VBO4 (I41/amd, #141) by GGA-PBE → compression modulus 248 GPa
Ti2AgSi (P4/mmm, #123) by r2SCAN meta-GGA → mean atomic volume 15.4 Å³/atom
WP (P-6m2) by GGA-PBE → E_form -0.42 eV atom⁻¹
USiSe (I4/mmm) by r2SCAN meta-GGA → E_form -1.00 eV atom⁻¹
Ba2MnScO5 (Pnma, #62) by r2SCAN+U → total magnetic moment per atom 0.00 Bohr magnetons per atom
BaCo2O4 (Imm2) by r2SCAN+U → largest atom-resolved magnetic moment 2.69 Bohr magnetons, magnetization 0.00 T, FM stabilisation energy against the most favourable competing order -273 meV per magnetic atom
MgCrAs2 (I-42d) by GGA-PBE → largest atom-resolved magnetic moment 2.20 Bohr magnetons, magnetization 0.24 T, absolute value of the spin polarization at EF 100 %, FM stabilisation energy against the most favourable competing order 83 meV per magnetic atom
EuPt5 (P6/mmm, #191) by r2SCAN meta-GGA → density 16.94 g/cm^3, atomisation energy per atom 5.76 eV atom⁻¹, electronic density of states at the Fermi level N(EF) 1.10 per eV per atom
CsNa2As (Fm-3m, #225) by HSE06 hybrid DFT → theoretical energy gap 1.22 eV
NaAgSe (P4/nmm) by r2SCAN meta-GGA → mean atomic volume 23.3 Å³/atom
Ba2CuMoO6 (I4/mmm, #139) by HSE06 hybrid DFT → E_form -2.20 eV atom⁻¹
Re4Os5Pd (Amm2) by r2SCAN meta-GGA → mean atomic volume 14.3 Å³/atom